First-principles data

Ti2Li [I4/mmm] by GGA-PBEsol → resistivity–mean free path product in the basal plane 14.60 10⁻¹⁶ Ω m², product of resistivity and electron mean free path along the c direction 13.82 10⁻¹⁶ Ω m²
Ba2 N1 [R3̄m, #166], +3% biaxial strain in the (0001) plane, other dimensions held by GGA-PBEsol → resistivity–mean free path product in the basal plane 24.80 10⁻¹⁶ Ω m², product of resistivity and electron mean free path along the c direction 96.89 10⁻¹⁶ Ω m², average in-plane normal stress (+ tensile, − compressive) 1.799 GPa